DFT results

## Cd3GaIn4Zr8 (No. 139), uniaxial strain ∥ [001]: -1%
DFT (PBEsol) results
mean atomic volume: 21 Å3/atom

## C18H19Br2FeN6O3S2 (No. 9)
rVV10 results
mean atomic volume: 11 Å3/atom

## Ge12SiSn3 (No. 160), +1.6% biaxial strain parallel to (0001)
SevenNet-l3i5 (machine-learned potential) results
mean atomic volume: 26 Å3/atom

## CdPbS6Sn4 (No. 10), pressure: 4 GPa
MACE-MPA-0 (machine-learned potential) results
mean atomic volume: 23 Å3/atom

## CuInSSe (No. 12)
DFT (PBEsol) results
mean atomic volume: 21 Å3/atom

## fluorine (No. 87)
rev-vdW-DF2 results
mean atomic volume: 15 Å3/atom

## Br4Na2Pb (No. 12)
PET-MAD-S 1.6 (machine-learned potential) results
mean atomic volume: 32 Å3/atom

## CdNRhSr2 (No. 123), uniaxial strain ∥ [001]: +1%
r2SCAN meta-GGA results
mean atomic volume: 23 Å3/atom